Calculated properties

oxygen vacancy with an added hydrogen atom near the interface of SiO2 deposited on the polar faces of GaN, interface 1, GaN (0001) (Ga face)/amorphous SiO2, d = 1.2 Å into the SiO2 | DFT-r2SCAN (remark: one site in one model; includes a wider rearrangement of the stack; not checked against measurements) | binding energy of H referenced to interstitial H (3.9 Å into the amorphous SiO2), Fermi energy at mid-gap of GaN, positive = bound: -0.67 eV | H binding energy (positive if bound) relative to interstitial H 3.9 Å into amorphous SiO2, Fermi level at the CBM of GaN: 0.50 eV